Computed values

Q: What does r²SCAN give for SrCd3O4 (space group No. 44)?
A: The total magnetic moment per atom is 0.00 μB per atom.

Task: estimate the r²SCAN result for LaPd2Si (space group No. 62).
Answer: total magnetic moment per atom 0.00 μB per atom

Task: estimate the r²SCAN result for Sc4GaTe (space group No. 62) (remark: the magnetic order is undecided).
Answer: total magnetic moment per atom 0.00 μB per atom

Task: estimate the r2SCAN+D4 result for 4H-GaSe.
Answer: total magnetic moment per atom 0.00 μB per atom

Task: estimate the r2SCAN+rVV10 result for 1T-TaSe2.
Answer: total magnetic moment per atom 0.00 μB per atom

Task: estimate the r²SCAN result for Hf2Zr2C3 (space group C2/m).
Answer: total magnetic moment per atom 0.00 μB per atom

Task: estimate the r2SCANh result for ordered Sn0.8Ge0.2Te0.8Se0.2 (space group No. 160).
Answer: total magnetic moment per atom 0.00 μB per atom

Q: What does HSE06 give for Ca2La2In2N (space group No. 141)?
A: The total magnetic moment per atom is 0.00 μB per atom.